Q: What does PBEsol give for the (100) surface of MgSnN2 (Pna21) (8.9 Å film)?
A: The VBM depth below vacuum is 4.81 eV.

Task: estimate the r2SCAN result for a sheet of CoCl3.
Answer: VBM depth below vacuum 7.10 eV

Q: What does r2SCAN give for the (010) facet of triclinic ordered In<sub>0.5</sub>Al<sub>0.5</sub>Se (P-1) (slab thickness = 10.1 Å)?
A: The VBM depth below vacuum is 5.29 eV.

Q: What does HSE06 give for the (110) facet of monoclinic BiCaO<sub>2</sub>Cl (P2<sub>1</sub>/m) (slab thickness = 10.2 Å)?
A: The VBM depth below vacuum is 6.94 eV.

Q: What does TPSS give for the (010) facet of orthorhombic K<sub>2</sub>RbCl<sub>3</sub> (Immm) (slab thickness = 6.4 Å)?
A: The VBM depth below vacuum is 6.15 eV.

Task: estimate the HSE06 result for the (100) facet of tetragonal Cu<sub>2</sub>CaGeS<sub>4</sub> (I-42m) (slab thickness = 11.6 Å).
Answer: VBM depth below vacuum 5.79 eV

In experiments on PbS (Fm-3m), the ionisation energy is 5 eV (photoemission threshold).
Task: estimate the PBEsol result for the (110) facet of B1 lead sulphide (slab thickness = 8.3 Å).
Answer: VBM depth below vacuum 4.62 eV

Task: estimate the HSE12s result for the (11-20) facet of rhombohedral potassium lanthanum sulfide (R-3m) (slab thickness = 4.2 Å).
Answer: VBM depth below vacuum 5.45 eV

Q: What does PBEsol give for the (11-20) facet of trigonal ordered ZnS<sub>0.25</sub>Se<sub>0.75</sub> (P3m1) (slab thickness = 7.9 Å)?
A: The VBM depth below vacuum is 5.93 eV.

Q: What does rev-vdW-DF2 give for a nanosheet of monoclinic IrMnCl<sub>6</sub> (C2) (2L)?
A: The VBM depth below vacuum is 6.31 eV.

Task: estimate the PBEsol result for the (010) surface of Ag2Te2S (C2/m) (4.2 Å film).
Answer: VBM depth below vacuum 5.30 eV

Q: What does PBEsol give for a neutral V<sub>C</sub> center (site 2 of 2) in a sheet of zinc tetracyanoborate (19 atoms/cell) (remark: doubtful)?
A: The VBM depth below vacuum is 8.41 eV.